Computed values

CH3C(O)2CHC(CH3)O(a) → CH3C(O)2CHC(CH2)O(a) + H(a) on the Mo(111) facet by rev-vdW-DF2 (remark: not checked against measurements) → Δ_rE for separately adsorbed species -0.35 eV
gas-phase dissociative ionization e⁻ + Ru(allyl)(CO) → Ru(CO)⁺ + allyl + 2 e⁻ by ωB97M-V//ωB97X-D3(BJ) (remark: not checked against measurements) → thermodynamic threshold energy at 0 K 10.24 eV
Br atom loss from gaseous SbBr3 to form SbBr2 by CCSD(T)//ωB97X-D3(BJ) (remark: not checked against measurements) → energy required to break the bond at T = 0 K 2.71 eV
(2×1) Si(100) with Cl on every dimer atom, one each, etch step Cl2(g) → Cl (held as an anion, near the surface but with no covalent bond to it) + Cl (on the site's own Si and its neighbour Ge), with the surface's Si-Ge (the named bond) parted (the first reaction of Cl2 near the Si-Ge dimer bond of (*Ge)2(*GeCl)SiCl; Ge in place of three of the site's Si neighbours), 1.18 nm² surface cell by r2SCAN+rVV10 (remark: not checked against measurements) → binding energy of the reactant on the surface before reaction (negative if bound) -0.21 eV, reaction energy from the separated reactants to the product -0.18 eV
non-crystalline SiO2 carrying 4.1 OH per nm² of surface, O atom (in a molecule with no bond to the surface; bonded to H and C; donating an H bond to O) of intact adsorbed HCOOH, coverage 0.69 × 10¹⁴ cm⁻² by r2SCAN+rVV10 (remark: one small patch, and a learned potential made the glass; the surface is metastable, as it has a lower form) → d(O–H) 0.99 Å, d(O–C) 1.31 Å, length of the hydrogen bond donated to oxygen, measured between H and the acceptor 1.77 Å, vertical distance above the highest heavy atom of the adsorbate-free surface -0.7 Å
low-density non-crystalline InGaZnO4 (mass density 5.53 g/cm³), O atom (bonded to 2 In and 1 Zn at 1.84 to 2.14 Å), no defects, quench #3 by HSE06 on r2SCAN geometries (remark: such values missed their lab check; a learned potential made the glass) → ¹⁷O quadrupolar coupling constant C_Q 5.22 MHz
pseudomorphic Co on bare TaC(100) by r2SCAN+rVV10 → lattice mismatch strain of the film against bcc (100) at the same volume per atom (positive if the film is stretched) 14.0 %
C [Fd-3m, #227], bromine on a lattice site (BrC) by HSE06 (remark: the host's gap may be too narrow) → triple donor level (3+/2+) above E_v 0.39 eV, triple donor level (3+/2+) below E_c 4.91 eV, double donor level (2+/+) above E_v 1.52 eV, double donor level (2+/+) below E_c 3.78 eV, donor level (+/0) above E_v 3.02 eV, donor level (+/0) below E_c 2.27 eV
acetylacetone (enol) adsorbed on fluorinated monoclinic HfO2(001), with 7.6 bridging F per nm², coverage 0.95 × 10¹⁴ cm⁻², molecular state by r2SCAN+rVV10 (remark: one of several forms of this termination; the surface is metastable, as it has a lower form) → shortest bond from adsorbate O to surface Hf 2.20 Å, largest change in d(O–H) from the free to the adsorbed molecule -0.039 Å, largest change in d(C–O) from the free to the adsorbed molecule 0.023 Å, largest change in C–C bond distance upon adsorption -0.018 Å
amorphous indium gallium zinc oxide with an atomic ratio of In:Ga:Zn = 10:1:1, O atom (neighbours In at 2.08 Å (which has 5 O), In at 2.17 Å (5 O), In at 2.31 Å (6 O), In at 2.42 Å (6 O); 2.47 Å from the defect) at an O vacancy (charge +2; the missing O was bonded to 4 In; nearest metals In at 2.3 Å, In at 2.4 Å, In at 2.4 Å, In at 2.8 Å and In at 3.4 Å), spectral broadening 1 eV, measured ZnO peak used as the energy calibration standard by r2SCAN with half a core hole (remark: such values missed their lab check; a learned potential made the glass) → O K-edge absorption onset at a cross section of 0.25 Mb 530.19 eV, O K-edge XAS centroid (528–548 eV) 538.31 eV, photon energy of the 1st of 4 absorption maxima at the oxygen K edge 533.7 eV, photon energy of O K-edge absorption peak 2 of 4 538.4 eV, O K-edge photoabsorption peak location (no. 3 of 4) 541.7 eV, O K-edge XANES peak energy (peak 4 of 4) 546.7 eV
YPd2Si2 [I4/mmm, #139], relaxed using the r2SCAN functional by HSE06 + Boltzmann transport with a constant mean free path (remark: the same calculation in r2SCAN missed its lab check) → apparent charge-carrier density from the modulus of the mean Hall constant at 295 K 11.5 ×10²² cm⁻³, μ_H/λ at 295 K (mean free path λ in nm) 0.479 cm²/(V s)
amorphous Si3N4 with 4.3×10¹⁴ cm⁻² NH2 and 4.3×10¹⁴ cm⁻² NH, reaction N-H* + Ru(acac)3 → N-Ru(acac)2* + Hacac (Ru(acac)3 = tris(acetylacetonato)ruthenium) at a full inhibitor layer of acetic acid (bound by AcOH + NH2* → C2H3O2* + NH3; 4.3 per nm²), in-plane cell area 1.16 nm², pressure of the gas 10 Pa by transition-state theory on HSE06-D3(BJ)//r2SCAN+rVV10 (remark: not checked against measurements; from a constrained structure, not a true saddle; its edge-sharing tetrahedra may be unusually reactive; one patch of a glass that a learned potential made; the slab has a lower form; with estimated vibrations) → log10 of the reaction probability per surface collision at 250 °C -39.8
gas-phase electron-impact dissociative ionization e + BF2(NH2) → BF(NH2)⁺ + F + 2e by ωB97M-V//ωB97X-D3(BJ) (remark: not checked against measurements) → thermodynamic threshold energy at 0 K 14.39 eV
Ir self-diffusion along the coincidence interface of Ir(111) with two sheets of graphene, commensurate 13:16 surface cells, θ = 13.9°, ε(graphene) = -0.5%, -0.5% by RPBE+D4 (remark: the same calculation in r2SCAN missed its lab check; an idealized interface) → vacancy formation energy of Ir 1.98 eV, formation energy of the Ir self-interstitial atom (SIA) 1.76 eV
gaseous Mn(OH)(CO)3⁺, cation of: tricarbonyl(hydroxo)manganese by ωB97M-V//ωB97X-D3(BJ) → ground-state multiplicity 6
gaseous W(CO)5(OH2), name: aquapentacarbonyltungsten by ωB97M-V//ωB97X-D3(BJ) (remark: not checked against measurements) → VEA 0.83 eV, adiabatic electron affinity (anion is a weakly bound complex of fragments) 1.45 eV, E(neutral) − E(anion) at the optimised anion geometry (weakly bound fragments) 2.63 eV